DFT results

When cubic IrSc2 (Fd-3m, No. 227) is calculated with r²SCAN, the formation energy is -0.80 eV/atom.
When orthorhombic Al2ZnPt5 (Cmmm, No. 65) is calculated with r²SCAN, the formation energy is -0.84 eV/atom.
When orthorhombic Bi2RhBa (Cmcm, No. 63) is calculated with GGA-PBEsol, the formation energy is -0.59 eV/atom.
When Mg2Pd5Sb (Pbam) is calculated with r²SCAN, the formation energy is -0.64 eV/atom.
When monoclinic NbTi5C5 (C2/m, No. 12) is calculated with r²SCAN, the formation energy is -0.91 eV/atom.
We ran r²SCAN on orthorhombic Cs2RuO4 (cesium ruthenate(VI)) (Pnma, No. 62) and found that its formation energy is -1.51 eV/atom.
We ran r²SCANh on triclinic Mg3La2SrSb2O12 (P1, No. 1) and found that its formation energy is -2.77 eV/atom.
We ran HSE on spinel beryllium phosphorus nitride and found that its formation energy is -0.55 eV/atom.
We ran r²SCAN on tetragonal Ga5PdPa (P4/mmm, No. 123) and found that its formation energy is -0.48 eV/atom.
We ran r²SCAN on hexagonal Ni12Sc2P7 (P-6, No. 174) and found that its formation energy is -0.80 eV/atom.
As measured, Y2W3O12 (Pbcn) has a formation enthalpy of -4740 kJ/mol. When orthorhombic yttrium tungstate is calculated with HSE, the formation energy is -2.72 eV/atom.
We ran r²SCANh on rhombohedral Ni4SrO8 (R-3m, No. 166) and found that its formation energy is -1.41 eV/atom.
When monoclinic MoNb3S8 (Pm, No. 6) is calculated with optB86b-vdW, the formation energy is -1.08 eV/atom.
When InCr3Re2Se8 (R-3m) is calculated with r²SCAN, the formation energy is -0.28 eV/atom.
When monoclinic ZnLaC (C2/m, No. 12) is calculated with r²SCAN, the formation energy is -0.34 eV/atom.
We ran r²SCAN on In3SnO6 (R-3) (no spin) and found that its formation energy is -1.70 eV/atom.
Experiment gives SrAl2O4 (P21) a formation enthalpy of -554.98 kcal/mol (298 K). When alpha-strontium monoaluminate is calculated with HSEsol, the formation energy is -3.23 eV/atom.
When HfNi12Zn3 (Im-3m) is calculated with r²SCAN, the formation energy is -0.20 eV/atom.
We ran r²SCAN on rhombohedral LiVO3 (lithium metavanadate) (R-3, No. 148) and found that its formation energy is -2.52 eV/atom.
When Li5H4 (P-3m1) is calculated with r²SCAN+rVV10, the formation energy is -0.40 eV/atom.
When rhombohedral Pd3Ge4 (R-3m, No. 166) is calculated with GGA-PBEsol, the formation energy is -0.33 eV/atom.
When triclinic SnHgAg2TeSe3 (P1, No. 1) is calculated with r²SCAN, the formation energy is -0.26 eV/atom.
When Zn5In2Te8 (I-4m2) is calculated with HSE, the formation energy is -0.56 eV/atom.
When orthorhombic OsYSi (Pnma, No. 62) is calculated with r²SCAN, the formation energy is -0.73 eV/atom.